DFT results

* tetragonal ordered Mg2Sc3Hf0.5Zr0.5 in I4/mmm: LDA density of states within about 0.4 eV of the Fermi level 1.111 states/eV per atom
* (110) L21 MnRu2Sn surface, 6.5 Å film: r2SCAN (remark: not the ground state; doubtful) spin polarisation near the Fermi level 27.83 %
* (001) tetragonal FeAl3 surface in P4_2/mnm, 15.7 Å film: PBEsol (remark: doubtful: the gap is so narrow that the bands may be crossed or inverted) theoretical band gap 0.06 eV
* tetragonal W2RuAl5 in P4/mmm: LDA density of states within about 0.4 eV of the Fermi level 0.605 states/eV per atom